Calculated properties

* orthorhombic AgInSeS [I2$_{1}$2$_{1}$2$_{1}$, No. 24]: r2SCAN+rVV10 (remark: without LO-TO splitting) maximum zone-center phonon frequency (no LO-TO splitting) 314 cm^-1